OFR2 run on Ba2Al3FeO8 (P3) finished: V/N = 15 Å^3/atom